Computed values

Within a mean-field microkinetic model on rev-vdW-DF2 (worse than guessing on published processes), thermal ALD of Ni on Ni(111) from Ni(iPr-dad)2, then O2, then CH3OH (doses: 10 Pa for 2 s then 100 Pa for 10 s then 100 Pa for 10 s, with 5 s purges, iPr-dad: 1,4-diisopropyl-1,4-diazabutadiene) (remark: this model missed its lab check; may miss an oxide, with no Hubbard U; the model has no sink for the precursor's carbon, so any that stays limits growth; saturation is unsure, as dense layers rebuild the surface; self-limited growth, with solid C favoured) is found to have a net Ni growth per cycle (200 °C) of 0.68 atoms/nm².
thermal ALD of NiSi on Ni/Si-terminated NiSi(010) (axes b < a < c) from Ni(acac)2, then Si2Cl6, then H2 (doses: 10 Pa for 2 s then 100 Pa for 10 s then 100 Pa for 10 s, with 5 s purges, acac: acetylacetonate) was studied in a mean-field microkinetic model on RPBE//rev-vdW-DF2 (worse than guessing on published processes) (remark: this model missed its lab check; may include a sideways shift of the top layer, which this method favours; the precursor already loosens a ligand as it lands; the model has no sink for the precursor's carbon, so any that stays limits growth; saturation is unsure, as dense layers rebuild the surface; no growth of NiSi, with solid SiO2 favoured; that may be false, as this functional puts deposition too far uphill; not yet steady), where its net Ni growth per cycle (400 °C) equals 0.021 atoms/nm² and its net Si growth per cycle (400 °C) equals 0.0059 atoms/nm².